polar Pca2₁ HfO₂ with cation-site fractions of 6.25% Y and 6.25% Ta, biaxially strained (-2%) (001) film, single Hf₂₈Y₂Ta₂O₆₄ SQS, coherent polarization reversal by exchange of the polar and nonpolar spacer layers by PBEsol (remark: the same calculation in r2SCAN+rVV10 missed its lab check; real films switch at far lower fields) -> intrinsic E_c from the steepest slope of the path (forward) 16.7 MV/cm, E_c,int from the path's maximum slope, backward direction 17.9 MV/cm
polar orthorhombic (Pca21) Hf0.5Zr0.5O2 with Sr on 3.12% of the cation sites and compensating vacancies on 1.56% of the O sites, (001) film at +3% biaxial strain, one quasi-random Zr16Hf15SrO63 cell, uniform polarization reversal with the polar and spacer layers swapping roles by r2SCAN+rVV10 (remark: this method missed its lab check; the path passes a structure below both polar states; real films switch at far lower fields) -> intrinsic E_c from the steepest slope of the path (forward) 23.5 MV/cm, E_c,int from the path's maximum slope, backward direction 20.0 MV/cm
vacancy-compensated Mg-doped Pca2₁ Hf₀.₅Zr₀.₅O₂, Mg on 6.25% of cation sites and vacancies on 3.12% of O sites, (111) film with ε_xx = ε_yy = 0% in the film plane, one Hf₁₅Zr₁₅Mg₂O₆₂ SQS supercell, all polar units switched together via the tetragonal phase by r2SCAN+rVV10 (remark: this method missed its lab check; the tetragonal structure is distorted; real films switch at far lower fields) -> intrinsic E_c from the steepest slope of the path (forward) 10.0 MV/cm, E_c,int from the path's maximum slope, backward direction 9.1 MV/cm